With hybrid DFT (HSE06), we obtain for Ga3NAs2 in I-4m2, #119 (+1.5% equibiaxial strain in (001)) a calculated band gap of 0.37 eV.

With hybrid DFT (HSE06), we obtain for MgY3N in Pm-3m (+3% biaxial strain in the (001) plane) a calculated band gap of 0.00 eV.